Calculated properties

Crystal; System; Functional; Remark; Result
amorphous In-Ga oxide (In:Ga = 1:2); "O atom (bonded to 2 In and 2 Ga; 2.91 Å from the defect) at an O vacancy (charge 0; the missing O was bonded to 3 Ga; nearest metals Ga at 1.5 Å, Ga at 1.5 Å, Ga at 2.4 Å, Ga at 3.0 Å and Ga at 3.0 Å)"; HSE06 on r²SCAN geometries; "such values missed their lab check; a learned potential made the glass"; oxygen-17 quadrupolar coupling C_Q 3.59 MHz
amorphous InGaZnO_x (In/Ga/Zn molar ratio 2/3/1); "O atom (bonded to 2 Ga and 1 Zn; 3.45 Å from the defect) at interstitial H (charge +1; as a hydroxyl; nearest metals Ga at 2.6 Å, In at 2.7 Å, In at 2.7 Å, Zn at 3.2 Å and Ga at 3.2 Å)"; r2SCAN meta-GGA; "such values missed their lab check; a learned potential made the glass; includes a lasting rearrangement of the glass"; "oxygen-17 quadrupolar coupling C_Q 5.74 MHz; quadrupolar asymmetry parameter η_Q 0.60"
a-InZnO (In:Zn = 1:5); "O atom (bonded to 4 Zn; 2.82 Å from the defect) at an O vacancy holding two H (charge +2; as one H on metal and a hydroxyl; the missing O was bonded to 4 Zn; nearest metals Zn at 1.7 Å, Zn at 2.0 Å, Zn at 2.2 Å, Zn at 2.6 Å and In at 3.1 Å)"; LAK on r²SCAN geometries; "such values missed their lab check; a learned potential made the glass; includes a lasting rearrangement of the glass"; oxygen-17 quadrupolar coupling C_Q -2.42 MHz
amorphous InGaZnO_x (In/Ga/Zn molar ratio 4/1/1); "O atom (bonded to 2 In and 1 Zn; to 2 In, 1 Ga and 1 Zn without the defect; 3.16 Å from the defect) at interstitial H (charge +1; as a hydroxyl; nearest metals Ga at 2.7 Å, Ga at 2.7 Å, In at 2.8 Å, In at 2.8 Å and In at 3.0 Å)"; HSE06 on r²SCAN geometries; "such values missed their lab check; a learned potential made the glass"; oxygen-17 quadrupolar coupling C_Q 4.63 MHz
a-GaZnO (Ga:Zn = 1:1); "O atom (bonded to 1 Ga and 2 Zn; 3.44 Å from the defect) at an O vacancy holding one H (charge +1; as H on metal; the missing O was bonded to 1 Ga and 3 Zn; nearest metals Zn at 1.9 Å, Zn at 1.9 Å, Ga at 2.0 Å, Zn at 2.4 Å and Zn at 3.7 Å)"; LAK on r²SCAN geometries; "such values missed their lab check; a learned potential made the glass"; oxygen-17 quadrupolar coupling C_Q 4.93 MHz
amorphous In-Zn oxide (In:Zn = 1:2); "O atom (neighbours Zn at 1.97 Å (which has 4 O), Zn at 1.97 Å (5 O), In at 2.16 Å (5 O), In at 2.21 Å (5 O); 3.61 Å from the defect) at an O vacancy (charge +2; the missing O was bonded to 2 In and 2 Zn; nearest metals Zn at 2.1 Å, Zn at 2.3 Å, In at 2.4 Å, In at 2.4 Å and Zn at 2.8 Å)"; LAK on r²SCAN geometries; "such values missed their lab check; a learned potential made the glass; includes a lasting rearrangement of the glass"; "oxygen-17 quadrupolar coupling C_Q 1.77 MHz; quadrupolar asymmetry parameter η_Q 0.61"
amorphous InGaZnO_x (In/Ga/Zn molar ratio 2/1/2); "O atom (bonded to 1 In, 1 Ga and 1 Zn; 2.78 Å from the defect) at an O vacancy holding two H (charge 0; as two H on metals; the missing O was bonded to 2 In and 1 Zn; nearest metals Zn at 2.0 Å, In at 2.1 Å, Zn at 2.9 Å, In at 3.1 Å and Zn at 3.4 Å)"; LAK on r²SCAN geometries; "such values missed their lab check; a learned potential made the glass; includes a lasting rearrangement of the glass"; oxygen-17 quadrupolar coupling C_Q 3.73 MHz
amorphous InGaZnO_x (In/Ga/Zn molar ratio 3/2/1); "O atom (of a hydroxyl; neighbours Ga at 1.86 Å (which has 4 O), In at 2.21 Å (6 O); H at 1.027 Å; 1.03 Å from the defect) at interstitial H (charge -1; as a hydroxyl; nearest metals Ga at 2.3 Å, Zn at 2.6 Å, In at 2.7 Å, Ga at 2.7 Å and Ga at 3.0 Å)"; HSE06 on r²SCAN geometries; "such values missed their lab check; a learned potential made the glass; it may ionize in a larger cell; metals trap two of the electrons, and in HSE06 such forms are almost never as stable as charge +1"; "oxygen-17 quadrupolar coupling C_Q 4.39 MHz; quadrupolar asymmetry parameter η_Q 0.56"
a-InZnO (In:Zn = 5:1); "O atom (bonded to 2 In and 1 Zn; 3.21 Å from the defect) at an O vacancy (charge +2; the missing O was bonded to 3 In; nearest metals In at 2.3 Å, In at 2.5 Å, In at 3.0 Å, In at 3.6 Å and In at 3.7 Å)"; LAK on r²SCAN geometries; "such values missed their lab check; a learned potential made the glass; includes a lasting rearrangement of the glass"; oxygen-17 quadrupolar coupling C_Q 3.42 MHz
amorphous InGaZnO_x (In/Ga/Zn molar ratio 1/3/6); "O atom (of a hydroxyl; neighbours Ga at 1.92 Å (which has 3 O), Zn at 2.09 Å (4 O), Zn at 2.11 Å (4 O); H at 0.984 Å; 0.98 Å from the defect) at an O vacancy holding two H (charge +2; as one H on metal and a hydroxyl; the missing O was bonded to 1 Ga and 3 Zn; nearest metals Ga at 1.6 Å, Zn at 2.1 Å, Zn at 2.1 Å, Zn at 2.6 Å and In at 3.4 Å)"; HSE06 on r²SCAN geometries; "such values missed their lab check; a learned potential made the glass"; "oxygen-17 quadrupolar coupling C_Q -5.15 MHz; quadrupolar asymmetry parameter η_Q 0.52"
amorphous Ga2O3; "O atom (bonded to 2 Ga; 2.67 Å from the defect) at interstitial H (charge -1; as a hydroxyl; nearest metals Ga at 2.3 Å, Ga at 2.3 Å, Ga at 2.4 Å, Ga at 2.5 Å and Ga at 2.9 Å)"; LAK on r²SCAN geometries; "such values missed their lab check; a learned potential made the glass; metals trap two of the electrons; includes a lasting rearrangement of the glass"; oxygen-17 quadrupolar coupling C_Q -5.24 MHz
a-InGaO (In:Ga = 1:5); "O atom (bonded to 1 In and 2 Ga; 3.25 Å from the defect) at an O vacancy holding one H (charge -1; as H on metal; the missing O was bonded to 1 In and 2 Ga; nearest metals Ga at 1.8 Å, In at 2.1 Å, Ga at 2.1 Å, Ga at 3.4 Å and Ga at 3.6 Å)"; LAK on r²SCAN geometries; "such values missed their lab check; a learned potential made the glass; metals trap two of the electrons, and in HSE06 such forms are almost never as stable as charge +1"; oxygen-17 quadrupolar coupling C_Q 4.24 MHz